Calculated properties

Within r2SCAN+rVV10, amorphous Ta74Si18Ge8 oxide (remark: a learned potential made the glass) is found to have a density d of 6.25 g/cm³.

WTaSiP metallic glass (atomic ratio W:Ta:Si:P = 52:26:15:7) was studied in r²SCAN (remark: a learned potential made the glass), where its volumetric mass density equals 15.424 g/cm³, its ⟨CN⟩ equals 12.3, its mean bond length equals 2.849 Å and its ΔE$_f$ equals 0.022 eV/atom.

a-GeSiTeSe (atomic ratio Ge:Si:Te:Se = 6:19:40.5:34.5) was studied in a learned potential, where its volumetric mass density equals 4.180 g/cm³, its atom density equals 28.406 atoms/nm³ and its ⟨r⟩ equals 2.534.

a-GeAsTe (atomic ratio Ge:As:Te = 5:21:74) was studied in r2SCAN+rVV10 (remark: a learned potential made the glass), where its volumetric mass density equals 5.484 g/cm³, its Young's modulus equals 19.162 GPa, its ⟨CN⟩ equals 2.453, its mean bond length equals 2.714 Å and its ΔE$_f$ equals 0.109 eV/atom.

amorphous Si84B16 oxynitride with 83% N was studied in r2SCAN+rVV10 (remark: a learned potential made the glass), where its volumetric mass density equals 2.876 g/cm³, its Young's modulus equals 218.459 GPa, its ⟨CN_cation⟩ equals 3.845, its mean bond length equals 1.693 Å and its ΔE$_f$ equals -1.301 eV/atom.

a-Al$_{24.4}$Sr$_{12}$Hf$_5$O$_{58.6}$ was studied in r2SCAN+rVV10 (remark: a learned potential made the glass), where its density d equals 4.39 g/cm³.

a-In$_{34}$W$_{3.8}$O$_{62.3}$ was studied in r2SCAN+rVV10 (remark: a learned potential made the glass), where its density d equals 6.99 g/cm³.

a-Si$_{18.2}$Al$_{9.8}$Ge$_7$O$_{65}$ was studied in r2SCAN+rVV10 (remark: a learned potential made the glass), where its density d equals 2.68 g/cm³.

a-Si$_{22.8}$Ca$_{15.8}$O$_{61.4}$ was studied in r2SCAN+rVV10 (remark: a learned potential made the glass), where its volumetric mass density equals 2.713 g/cm³, its Young's modulus equals 71.015 GPa, its ⟨CN_cation⟩ equals 4.868, its mean bond length equals 2.015 Å and its ΔE$_f$ equals -3.159 eV/atom.

a-Hf–Al–Zr–Si–O–N (23.8 at.% Hf, 7.9 at.% Al, 5.5 at.% Zr, 2.4 at.% Si, 30.8 at.% O and 29.6 at.% N) was studied in r2SCAN+rVV10 (remark: a learned potential made the glass), where its density d equals 7.94 g/cm³.

amorphous Si61La39 oxynitride with 20% N was studied in r2SCAN+rVV10 (remark: a learned potential made the glass), where its density d equals 4.37 g/cm³.

a-Ta$_{24}$Ba$_8$O$_{68}$ was studied in r2SCAN+rVV10 (remark: a learned potential made the glass), where its volumetric mass density equals 7.018 g/cm³, its Young's modulus equals 65.679 GPa, its ⟨CN_cation⟩ equals 6.234, its mean bond length equals 2.238 Å and its ΔE$_f$ equals -3.151 eV/atom.